First-principles data

[mBJ] NbIrPb (#216) (remark: doubtful): hole mass (harmonic mean over directions) = 0.399 m_e
[HSE06] SrCaAl4O8 (Pm) (remark: doubtful): hole mass (harmonic mean over directions) = 1.001 m_e
[PBEsol] BaSrSnS4 (#40): hole mass (harmonic mean over directions) = 0.656 m_e, shear modulus (Hill average) = 16.78 GPa, Young's modulus (Hill average) = 42.92 GPa, highest zone-centre vibration of the computed cell = 344.8 cm⁻¹, energy of mixing from Sr2SnS4 and Ba2SnS4 in the Ama2 structure = -3.151 meV/atom, Poisson's ratio (Hill average) = 0.279
[r²SCAN+D3(BJ)] In2Ga2S3Te (Cm): hole mass (harmonic mean over directions) = 0.366 m_e, highest zone-centre vibration of the computed cell = 331.9 cm⁻¹
[MGGAC] chalcopyrite ZnSiSb2: hole mass (harmonic mean over directions) = 0.209 m_e
[PBEsol] In4GaAlP6 (#156): hole mass (harmonic mean over directions) = 0.205 m_e, shear modulus (Hill average) = 35.47 GPa, Young's modulus (Hill average) = 91.31 GPa, elastic constant C11 = 121.0 GPa, elastic constant C12 = 50.08 GPa
[r²SCAN] Ba2Mg4P2SbAs (#107): hole mass (harmonic mean over directions) = 0.516 m_e
[r²SCAN] Sc2LaBiO6 (#9) (remark: doubtful): hole mass (harmonic mean over directions) = 4.530 m_e
[PBEsol] Ca3SiF2 (Cmcm): hole mass (harmonic mean over directions) = 0.453 m_e, shear modulus (Hill average) = 26.67 GPa, Young's modulus (Hill average) = 67.17 GPa, Poisson's ratio (Hill average) = 0.259, longitudinal speed of sound in a polycrystal = 5.771 km/s
[PBEsol] CaNbVO6 (#8) (remark: doubtful): hole mass (harmonic mean over directions) = 3.651 m_e
[AK13] CsAg2TlCl4 (#10) (remark: doubtful): hole mass (harmonic mean over directions) = 2.197 m_e
[HSE06] TaNb3N4 (#8): hole mass (harmonic mean over directions) = 0.184 m_e
[r²SCAN] AlNbO4 (aluminium niobate) (#65): hole mass (harmonic mean over directions) = 1.645 m_e, energy relative to the I-4m2 structure = -19.58 meV/atom
[r²SCAN] GaAlBAs3 (P3m1): hole mass (harmonic mean over directions) = 0.172 m_e
[HLE17] CsRbCaF4 (I4mm) (remark: doubtful): hole mass (harmonic mean over directions) = 4.668 m_e
[r²SCAN] Li2GaVO4 (#82) (remark: doubtful): hole mass (harmonic mean over directions) = 7.733 m_e
[r²SCAN] Ca2AuN (#160) (remark: doubtful: two programs disagree under PBEsol): hole mass (harmonic mean over directions) = 3.203 m_e
[r²SCAN] GaAl6As7 (R3m): hole mass (harmonic mean over directions) = 0.261 m_e
[mBJ] GaAl3As3Sb (#25): hole mass (harmonic mean over directions) = 0.266 m_e
[r²SCAN] Ba2Ra4As3I3 (#2) (remark: doubtful): hole mass (harmonic mean over directions) = 1.768 m_e
[rev-vdW-DF2] TiPtS2Se2 (#8) (remark: doubtful: the gap is so narrow that the bands may be inverted): hole mass (harmonic mean over directions) = 0.679 m_e
[PBEsol] ZrTiPt2Si2 (P-4m2): hole mass (harmonic mean over directions) = 0.611 m_e, shear modulus (Hill average) = 70.22 GPa, Young's modulus (Hill average) = 185.5 GPa, elastic constant C11 = 278.8 GPa, elastic constant C12 = 101.5 GPa
[PBEsol] BVO4 (#141): hole mass (harmonic mean over directions) = 1.872 m_e, shear modulus (Hill average) = 175.6 GPa, Young's modulus (Hill average) = 434.1 GPa, elastic constant C11 = 525.8 GPa, elastic constant C12 = 61.56 GPa
[r²SCAN] CsK2P (#225) (remark: doubtful): hole mass (harmonic mean over directions) = 0.978 m_e